Calculated properties

Formula & Space group & System & Method & Remark & Result \\
\hline
adsorbate-free β-Si3N4(0001) & - & surface N atom (bonded to H and 2 Si; 0.3 Å below the adsorbate-free surface's top heavy atom) beside reacted H2 (split into H (on N) and H (on Si)), coverage 0.67 per nm² & r²SCAN ΔSCF on r²SCAN+rVV10 geometries & its lab check passed, but had no case like this; the surface is metastable, as it has a lower form; other products may be lower & BE(N 1s) relative to E_vac of the surface prior to adsorption (single-line experimental calibration) 404.28 eV; N 1s binding energy shift relative to the substrate peak 1.64 eV; N 1s XPS shift due to initial-state effects, measured from the substrate's own peak 1.28 eV; relaxation contribution to the N 1s chemical shift with respect to the substrate peak 0.36 eV \\
zinc blende AlN with Mg on 25% of the cation sites and Sn on 25% of the cation sites & - & stress-free, one quasi-random Al24Mg12Sn12N48 cell & HSE06 on r²SCAN+rVV10 geometries & not checked against measurements & highest occupied level relative to that of the wurtzite phase, aligned at the anions -0.15 eV; shift of the conduction band minimum from its wurtzite-phase value, referenced to the anions -0.07 eV \\
BH2OC(CF3)(CHC(CF3)(O)) on Ir(100) & - & - & r²SCAN+rVV10//rev-vdW-DF2 & the same calculation in rev-vdW-DF2 missed its lab check on binding energies; a lower, chelated state may have been missed; some starts fell apart, so it may be short-lived & harmonic Gibbs free energy of adsorption at 10 Pa and 200 °C -1.14 eV; harmonic Gibbs free energy of adsorption at 10 Pa and 300 °C -0.83 eV; harmonic Gibbs free energy of adsorption at 10 Pa and 400 °C -0.53 eV \\
bare AlN(10-10) & - & ordered monolayer of the carboxylic acid C7H6O2 (R-COOH → RCOO* + H*, R = phenyl, H* on a surface anion) & rev-vdW-DF2 & this kind of calculation missed its lab check & surface density that minimises the energy per adsorbed molecule (2.59, 3.24 and 4.32 compared) 3.24 molecules/nm² \\
O dangling bond (backed by one Si) with added H near the interface of amorphous SiO2 on monolayer MoS2 & - & 0.8 Å into the amorphous SiO2 from interface 2 & r²SCAN+rVV10 & one site in one model; a lower structure may be missing; the same calculation in HSE06 missed its lab check & energy of the passivation reaction with H2 molecules as the atom reservoir, Fermi level at the mid-gap of monolayer MoS2, exothermic < 0 -2.35 eV \\
rutile TiO2 & P4_2/mnm, no. 136 & nearest-neighbor F(O)–F(O) pair, charge 0, spin 1, about C2 symmetry & r²SCAN on HSE06 geometries & - & summed spin population Σρ(F) 0.00 electrons; summed spin population Σρ(O) 0.02 electrons; summed spin population Σρ(Ti) 1.98 electrons \\
amorphous 5:1:3 indium-gallium-zinc oxide & - & O atom (bonded to 1 Ga and 3 Zn; 2.62 Å from the defect) at interstitial H (charge +1; as a hydroxyl; nearest metals Zn at 2.4 Å, Ga at 2.4 Å, In at 2.4 Å, In at 2.5 Å and Zn at 2.6 Å) & DFT-r2SCAN & such values missed their lab check; a learned potential made the glass; the sign means little, as η is near 1 & ¹⁷O C_Q 2.80 MHz; electric-field-gradient (EFG) asymmetry η 0.90 \\
amorphous In-Ga-Zn oxide (In:Ga:Zn = 2:1:1) & - & In atom (bonded to 6 O; 2.45 Å from the defect) at interstitial H (charge +1; as a hydroxyl; nearest metals In at 2.5 Å, In at 2.5 Å, Ga at 2.5 Å, Ga at 2.5 Å and In at 2.9 Å) & HSE06 on r²SCAN geometries & such values missed their lab check, which had only other elements; a learned potential made the glass & ¹¹⁵In quadrupolar coupling constant C_Q -122 MHz \\